Ni2O3 (space group Ia-3) / HISS / density of states within about 0.4 eV of the Fermi level: 0.180 states/eV per atom / spin polarisation near the Fermi level: 100 % / largest spin moment on one atom: 1.308 μB
Ta₃Nb₂Fe (space group Cmmm), spins ferromagnetic / GGA-PBEsol / density of states within about 0.4 eV of the Fermi level: 0.942 states/eV per atom / spin polarisation near the Fermi level: 3.30 % / shear modulus (Hill average): 56.78 GPa / Young's modulus (Hill average): 156.1 GPa / largest spin moment on one atom: 0.426 μB / Poisson's ratio (Hill average): 0.374
PtMn (space group P4/mmm) / MS2 (remark: doubtful: the run may have ended in a false, metastable or unconverged electronic or spin state) / density of states within about 0.4 eV of the Fermi level: 0.429 states/eV per atom / largest spin moment on one atom: 3.778 μB; vs experiment: ordered moment 4.3 μB (tetragonal, for Mn, 290 K)
Sc₆As₄TeS (space group C2/m), +2% uniaxial strain along [001], other dimensions held / r2SCAN meta-GGA / density of states within about 0.4 eV of the Fermi level: 0.358 states/eV per atom / energy relative to the unstrained cell: 4.271 meV/atom / uniaxial stress, positive in tension: 3.200 GPa
In5C3P (space group P63mc) / revTPSS / density of states within about 0.4 eV of the Fermi level: 0.093 states/eV per atom
Sn₇Ge₄Pb (space group P3m1) / DFT-LDA / density of states within about 0.4 eV of the Fermi level: 0.114 states/eV per atom
Mn₅B₂ (space group C2/c), +2% uniaxial strain along [010] / GGA-PBEsol / density of states within about 0.4 eV of the Fermi level: 1.083 states/eV per atom / spin polarisation near the Fermi level: 8.42 % / largest spin moment on one atom: 1.075 μB / energy relative to the unstrained cell: 2.985 meV/atom / uniaxial stress, positive in tension: 5.299 GPa
Au₆Pd₂Sn₃Sb (space group Pmm2) / GGA-PBEsol / density of states within about 0.4 eV of the Fermi level: 0.450 states/eV per atom
ZrNb₃Se₈ (space group R-3m), +2.4% biaxial strain in the (0001) plane / DFT-LDA / density of states within about 0.4 eV of the Fermi level: 0.588 states/eV per atom
SrCaNb₂O₆ (space group Pmn2₁) / BEEF-vdW / density of states within about 0.4 eV of the Fermi level: 0.313 states/eV per atom
VFeAu₄ (space group Cmmm) / DFT-LDA (remark: doubtful) / density of states within about 0.4 eV of the Fermi level: 0.918 states/eV per atom / largest spin moment on one atom: 2.445 μB
Ta₄ReTe₁₀ (space group Cm), +2% biaxial strain in the (001) plane / DFT-LDA / density of states within about 0.4 eV of the Fermi level: 0.545 states/eV per atom
Ir₂CoPdSi₂ (space group P3m1) / r2SCAN meta-GGA / density of states within about 0.4 eV of the Fermi level: 0.492 states/eV per atom / spin polarisation near the Fermi level: -23.11 % / largest spin moment on one atom: 1.637 μB
Cu3Mo13 (space group Amm2) / r2SCAN meta-GGA / density of states within about 0.4 eV of the Fermi level: 0.768 states/eV per atom
YWO₄ (space group I4₁/a) / GGA-PBEsol (remark: doubtful: the average over energy may be far from the value at the Fermi level itself, and can even change the other way) / density of states within about 0.4 eV of the Fermi level: 0.596 states/eV per atom
NbW₃S₃Se₅ (space group P3m1), at 2 GPa / GFN1-xTB (tight binding) / density of states within about 0.4 eV of the Fermi level: 0.351 states/eV per atom
ordered ReS₁.₅Se₀.₅ (space group R3m) / r2SCAN meta-GGA / density of states within about 0.4 eV of the Fermi level: 0.788 states/eV per atom
Sn₃Sb₂Se₆ (space group P-31m) / SOGGA / density of states within about 0.4 eV of the Fermi level: 0.172 states/eV per atom
RhSn₂ (space group Cmce), +2% biaxial strain in the (010) plane, other dimensions held / GGA-PBEsol / density of states within about 0.4 eV of the Fermi level: 0.395 states/eV per atom / energy relative to the unstrained cell: 12.89 meV/atom / mean in-plane stress, positive in tension: 4.864 GPa
Cd7S5Se2 (space group C2/m) / DFT-LDA / density of states within about 0.4 eV of the Fermi level: 0.241 states/eV per atom
NbWRh₆ (space group P-3m1) / r2SCAN meta-GGA / density of states within about 0.4 eV of the Fermi level: 0.623 states/eV per atom
ordered InP₀.₅As₀.₅ (space group P-3m1) / TPSS / density of states within about 0.4 eV of the Fermi level: 0.372 states/eV per atom
Mo₄Au₃O₁₂ (space group Im-3), +1% biaxial strain in the (001) plane / GGA-PBEsol / density of states within about 0.4 eV of the Fermi level: 0.316 states/eV per atom / energy relative to the unstrained cell: 3.111 meV/atom / mean in-plane stress, positive in tension: 4.522 GPa
CdSnSb₂ (space group Amm2) / GGA-PBEsol / density of states within about 0.4 eV of the Fermi level: 0.241 states/eV per atom / energy relative to the I-42d order: 41.39 meV/atom